Simulation summary

Calculations on the band of the symmetric Si-H stretch of SiH3 bonded to Si (2 modes per cell) at the reacting site after the step Si2H6(g) → SiH3* + SiH3* (at an adatom and the nearest rest atom (bare Si and bare Si)) on clean Si(111)-2×2 with adatoms (supercell cross-section 1.5 nm²) with DFT (PBEsol) (remark: the product may have lower forms) yield an intensity-weighted mean harmonic frequency of 2127 1/cm.
With rev-vdW-DF2, we obtain for the band of the Si-O stretch of O bonded to Ru and Si (mixed with the motion of the slab's own bonds; one mode per cell) at the reacting site after the step O-H* + RuCp2 → O-Ru(C5H5)* + CpH on (101) surface of α-cristobalite SiO2 with 4.9 Q³ silanols/nm² (supercell cross-section 1.6 nm²) (remark: such values missed their lab check in r2SCAN+rVV10; the product may have lower forms) a harmonic vibrational wavenumber ν̃ of 981 1/cm.
With HSE06 at r²SCAN's lattice, we obtain for Si on Hf's site next to interstitial N in monoclinic HfO2 (P21/c) (charge +3, C1 symmetry, local vibrational mode: the highest of 4) (remark: its lab check passed, but had no case like this) an ω_harm of 1176 1/cm.
Calculations on C(O)-H(i) in HfZrO4 (Pc) (polar orthorhombic phase, Hf and Zr in alternate (001) planes, charge +1, at a 3-fold site of O, C1 symmetry, local vibrational mode: the 2nd highest of 4, a bend or wag of H across its bond to C) with PBEsol at r²SCAN's lattice (remark: the structure may be metastable in r2SCAN) yield an ω_harm of 1187 1/cm.
Calculations on the band of the bend of OH bonded to two Al (the 3rd highest in wavenumber of 3 such; one mode per cell) at the reacting site before the step O-H* + HfCl4 → O-HfCl3* + HCl on hydroxylated α-Al2O3(0001) (15.3 bridging OH/nm²) (supercell cross-section 1.4 nm²) with rev-vdW-DF2 (remark: such values missed their lab check in r2SCAN+rVV10; less sure, as it couples to atoms that were held) yield a harmonic vibrational wavenumber ν̃ of 747 1/cm.
Calculations on the point defect C(i) in beta-Si3N4 (charge +2, Cs symmetry, local vibrational mode: the highest of 2, an asymmetric N-C-N stretch) with RPBE at r²SCAN's lattice (remark: the structure may be metastable in r2SCAN) yield an ω_harm of 1234 1/cm.